- F-covered bixbyite In₂O₃(111) with 3.4 F atoms per nm², reaction In(NMe2)2* + F* → In vacancy + InF(NMe2)2(g) at a top In atom (originally bonded to 3 O and 3 F), 1.78 nm² surface cell: rev-vdW-DF2//r2SCAN+rVV10 (remark: not checked against measurements; a state may be metastable) desorption energy (E_des) of the etch product 4.56 eV